Formula; Space group; Case; Theory; Remark; Result
monoclinic HfO2(-111) ALD starting surface with 2.3 terminal hydroxyls and 2.3 bridging hydroxyls (OH) per nm²; -; "reaction O-Hf(C5H5)(NMe2)2* + O3 → O-Hf(C5H5)(NMe2)(NMeCH2-OOOH)* (oxidant's insertion; following O-H* + HfCp(NMe2)3 → O-Hf(C5H5)(NMe2)2* + HNMe2; the grafted Hf is bonded to two O of the surface), A = 1.31 nm² per surface cell"; transition-state theory on r²SCAN+rVV10; "not checked against measurements; a barrierless path may exist; a higher saddle may lie on the way; an electron probably moves on adsorption; one determinant describes ozone poorly; the surface has already gained unpaired spins"; "log10 of the rate constant of crossing the barrier in s⁻¹ (from the adsorbed state, 100 °C) -2.7; log10 of the rate constant of crossing the barrier in s⁻¹ (from the adsorbed state, 200 °C) 0.7; log10 of the rate constant of crossing the barrier in s⁻¹ (from the adsorbed state, 300 °C) 2.9; log10 of the rate constant of crossing the barrier in s⁻¹ (from the adsorbed state, 400 °C) 4.5"
the second transition state in the aqueous cleavage of the Si-Ge bond of SiH(GeH3)(OH)-GeH3 (a cluster model of SiGe) by HF; -; "3 further explicit waters, etchant at 1 mol/L, associative path; at this point: Si-Ge breaks"; ωB97M-V/SMD//B3LYP-D4; -; "Si-Ge Wiberg bond order (bond to the leaving group) 0.13; intrinsic atomic orbital charge on the central Si 1.27 e; intrinsic atomic orbital charge on the leaving Ge -0.37 e"
ZnGaInO4; P2/m; zinc–nitrogen defect pair (Zn_Ga–N_O), Ga and Zn ordered in rows, charge +3, spin 1/2, on the O site with 1 Ga and 3 In at a mean 2.15 Å, about C1 symmetry, nucleus: In with 6 O at 2.12 to 2.32 Å, 3.07 Å from the atom with the most spin; DD-PBE0 on HSE06 geometries; -; "quadrupole coupling eQVzz/h of ¹¹⁵In 185 MHz; net spin on the atom (in its Voronoi cell) 0.003 electrons"
gas-phase dissociative electron attachment e⁻ + SnMe2I2 → SnMeI2⁻ + CH3; -; -; CCSD(T)//ωB97X-D3(BJ); not checked against measurements; thermochemical threshold energy at 0 K -0.45 eV
amorphous oxide with a metal composition of In:Ga:Zn = 2:1:1; -; "O atom (bonded to 2 In, 1 Ga and 1 Zn; 2.47 Å from the defect) at interstitial H (charge -1; as a hydroxyl; nearest metals Ga at 2.4 Å, In at 2.5 Å, In at 2.6 Å, Zn at 2.7 Å and In at 3.0 Å)"; LAK on r²SCAN geometries; "such values missed their lab check; a learned potential made the glass; it may ionize in a larger cell; metals trap two of the electrons, and in HSE06 such forms are almost never as stable as charge +1"; quadrupole coupling C_Q of ¹⁷O 1.96 MHz
Mo-for-Ni substitution at the (110) twin boundary of MnP-structure NiSi; -; with 2.94 solute atoms per square nanometre; LAK + Landauer transport; "the same calculation in r2SCAN missed its lab check on pure metals' clean boundaries; may not be converged"; "specific resistance added to the clean boundary's 0.77 fΩ m²; specific resistance 1.96 fΩ m²; mean electron reflection probability 54.0 %; Landauer conductance per area 0.2755 ×10¹⁵ S/m²"
trimethylindium on clean Cu(111); -; not dissociated, surface concentration 1.14E14 cm-2; RPA@PBEsol//r²SCAN+rVV10; "not checked against measurements; at best metastable, as a reacted form is lower in r2SCAN+rVV10"; adsorption energy (negative if bound) -0.65 eV
gas-phase dissociative ionization e⁻ + iPr-fmd → CH3CHNCHNCH(CH3)2 + CH3⁺ + 2 e⁻; -; parent molecule: the neutral radical of the N,N'-diisopropylformamidinato ligand; B2GP-PLYP-D3(BJ)//ωB97X-D3(BJ); not checked against measurements; thermochemical threshold energy at 0 K 10.70 eV
amorphous oxide with a metal composition of In:Ga:Zn = 2:1:3; -; "Zn atom (bonded to 4 O; 3.42 Å from the defect) at interstitial H (charge -1; as H on metal; nearest metals Zn at 1.6 Å, Zn at 1.9 Å, Zn at 2.1 Å, Zn at 2.3 Å and Zn at 3.0 Å)"; LAK on r²SCAN geometries; "such values missed their lab check; a learned potential made the glass; usually not the lowest form at this charge"; quadrupole coupling C_Q of ⁶⁷Zn -15.8 MHz
wurtzite ZnO; P6_3mc; rhodium at the zinc position, total magnetic moment 1 μB for q = +2 and 2 μB for q = +1; DD-r²SCAN; "from an extrapolated curve; such barriers missed their lab check, and real ones can be far lower"; "classical capture barrier from the configuration-coordinate curves (electron capture at charge +2) 0.34 eV; classical capture barrier from the configuration-coordinate curves (hole capture at charge +1) 0.00 eV"
gaseous V(NMe2)2⁻; -; quintet, anion of: bis(dimethylamido)vanadium; PBE0-D3(BJ)//ωB97X-D3(BJ); "the triplet is spin-contaminated, so the true gap may differ much; a ground state's spin is unsure"; electronic energy of the triplet relative to the quintet 0.21 eV
aluminum–tungsten neutral-atom pair in isolation; -; lowest electronic state found, relative to the separated-atom limit; scalar-relativistic Hartree-Fock; not checked against measurements; "interaction energy (0.25 Å apart) 9072.7 eV; interaction energy (0.3 Å apart) 5759.0 eV; interaction energy (0.35 Å apart) 3848.9 eV; interaction energy (0.4 Å apart) 2680.1 eV; interaction energy (0.45 Å apart) 1915.5 eV; interaction energy (0.5 Å apart) 1388.3 eV"